Crystal, Space group, Functional, Remark, Energy of mixing from ZrB2 and AlB2 in the P6/mmm structure [meV/atom]
rhombohedral Al2ZrB6, No. 166, HSE06, doubtful: it includes the strain energy of another functional's geometry, 111.5